First-principles data

- CaPdGa₅ [P4/mmm]: r²SCAN mean Bader charge on calcium atoms 1.26 e, mean Bader charge on palladium atoms -0.96 e, mean Bader charge on gallium atoms -0.06 e